{"compound": "non-crystalline TiO2", "system": "reaction Ti-O + HF → Ti-F + H-O of one molecule with one Ti-O bond, post-reaction configuration for one typical 1.95 Å bond, original first shell of the attacked Ti: 6 O, of the leaving O: 3 Ti at 107° and 135° to the bond", "method": "r2SCAN+rVV10", "remark": "a learned potential made the glass; other bonds change too; the molecule splits at another bond first; the attacked bond doesn't fully break", "distance from the attacked Ti to the leaving O [Å]": 2.14, "distance from the attacked Ti to the molecule's F [Å]": 2.01, "distance from the molecule's F to the transferred H [Å]": 1.81, "distance from the leaving O to the transferred H [Å]": 0.99}